Computed values

Mo3TaTi2 (space group P2/m, No. 10) was studied in SevenNet-0 (machine-learned potential), where its bulk modulus B0 equals 190 GPa. Within r²SCAN, Ti2Cu3Ga (space group P4/mmm) is found to have a heat of formation of -0.11 eV/atom. InScYN3 (space group Imm2, No. 44) (-1% biaxial strain in the (001) plane) was studied in r²SCAN, where its atomic volume equals 12.8 Å³ per atom. Within r²SCAN+D3(BJ), Hf2Na2O5 (space group C2/m, No. 12) (-0.75% uniaxial strain along [100]) is found to have a theoretical band gap of 4.06 eV. AlGaSb2 (space group Pmm2, No. 25) was studied in r²SCAN+D4 (remark: doubtful), where its average electron effective mass equals 0.15 m_0. GaScAg (space group P6_3/mmc, No. 194) was studied in N12, where its electronic density of states near the Fermi level (within about 0.2 eV) equals 0.670 states/eV per atom. Within PBEsol, WSi5C6 (space group C222, No. 21) is found to have a bulk modulus B0 of 214 GPa. NbVAu2 (space group P4/mmm) was studied in r²SCAN (remark: without LO-TO splitting), where its maximum zone-center phonon frequency (no LO-TO splitting) equals 201 cm⁻¹. Within PBEsol, GeSe2 (space group I-42d) (-1.5% biaxial strain in the (110) plane) (remark: without LO-TO splitting) is found to have a maximum zone-center phonon frequency (no LO-TO splitting) of 293 cm⁻¹. Within HSE06, Sc2S (space group P4/nmm) (+1.5% biaxial strain in the (100) plane, other dimensions held) is found to have a theoretical band gap of 0.00 eV. V3InO6 (space group R3) was studied in HSE06, where its maximum atom-resolved spin moment equals 1.676 μ_B. Within r²SCAN, Zn3Rh2Ni (space group P4/mmm, No. 123) is found to have a phonon resistivity ρph perpendicular to c at room temperature of 5.155 μΩ·cm, a c-axis electron-phonon resistivity at room temperature of 7.320 μΩ·cm, an electron-phonon coupling strength λ of 0.138 and an electron mean free path λ (300 K) of 19.70 nm. Al2Ga3As4Sb (space group R3m, No. 160) was studied in r²SCAN+SOC, where its heat of formation equals -0.46 eV/atom. PrSeF (space group P4/nmm, No. 129) was studied in r²SCAN, where its theoretical band gap equals 0.74 eV. CsSbTe2 (space group R3m, No. 160) was studied in HSE06, where its theoretical minimum vertical band gap equals 1.661 eV. SnCrO2 (space group P6_3/mmc, No. 194) (-0.75% biaxial strain in the (11-20) plane) was studied in r²SCAN, where its lowest zone-center optical phonon frequency (negative if imaginary) equals 38.44 cm⁻¹. Within HSE06, Zr2NbC (space group Cmcm, No. 63) (+3% biaxial strain in the (010) plane) is found to have a lowest zone-center optical phonon frequency (negative if imaginary) of -144.1 cm⁻¹. Within r²SCAN, Al7P2N3Sb2 (space group R3m, No. 160) is found to have a mass per unit volume of 3.717 g cm⁻³, an average distance from each atom to its closest neighbor of 2.213 Å, a cell parameter a of 3.243 Å, a unit-cell edge length c of 78.92 Å and a mean distance between the nitrogen site and the 4 closest atoms of 1.945 Å. Cu2Ag (space group Cmcm) (on the lattice of Cu2In) was studied in r²SCAN, where its electronic density of states near the Fermi level (within about 0.2 eV) equals 0.307 states/eV per atom, its ħω_p (directional average) equals 7.662 eV and its ρ0λ averaged over transport directions equals 9.067 10⁻¹⁶ Ω m². ZnPbSSe (space group P6_3mc, No. 186) (at 2 GPa) was studied in HSE06, where its theoretical band gap equals 1.08 eV. Within EAM (force field), Ni4Pt3Co (space group P4/mmm, No. 123) is found to have a polycrystalline shear modulus in the Voigt-Reuss-Hill approximation of 54.29 GPa, a polycrystalline Young's modulus (Hill) of 148.9 GPa, a second-order elastic constant C11 of 281.2 GPa, a second-order elastic constant C12 of 139.6 GPa, a second-order elastic constant C13 of 177.6 GPa and a second-order elastic constant C33 of 203.5 GPa. HfTeSe (space group C2/m, No. 12) was studied in MS2, where its electronic density of states near the Fermi level (within about 0.4 eV) equals 0.155 states/eV per atom. Within vdW-DF-C09, SnPdBa (space group P6_3/mmc, No. 194) is found to have a lowest zone-center optical phonon frequency (negative if imaginary) of 43.63 cm⁻¹. GaZn2Ca3 (space group P4/mmm, No. 123) (-0.5% biaxial strain in the (100) plane) was studied in r²SCAN+SOC, where its electronic density of states near the Fermi level (within about 0.2 eV) equals 0.480 states/eV per atom, its total energy per atom referenced to zero strain equals 0.323 meV atom⁻¹ and its ⟨σ∥⟩ (tension positive) equals -0.333 GPa.